{"formula": "amorphous In-Ga oxide (In:Ga = 1:5)", "case": "In atom (neighbours O at 2.08, 2.09, 2.15, 2.23, 2.38 and 2.40 Å; nearest metal Ga at 2.96 Å; 6.86 Å from the defect) at an O vacancy holding one H (charge 0; as H on metal; the missing O was bonded to 3 Ga; nearest metals Ga at 2.1 Å, Ga at 2.3 Å, Ga at 2.5 Å, Ga at 3.2 Å and In at 3.4 Å)", "xc": "LAK on r2SCAN geometries", "remark": "a learned potential made the glass; this form is never the stable one in HSE06", "s-orbital spin population in the atom's PAW sphere [electrons]": 0.002, "α minus β p-electron population in the atom's PAW sphere [electrons]": 0.000, "spin-up minus spin-down d occupation in the atom's PAW sphere [electrons]": 0.000}